{"formula": "stibiocolumbite (NbSbO₄)", "xc": "r2SCAN, static, by perturbation theory", "static Kurtz–Perry effective NLO coefficient d_KP [pm/V]": 3.80, "maximum static SHG coefficient for parallel polarizations [pm/V]": 5.71}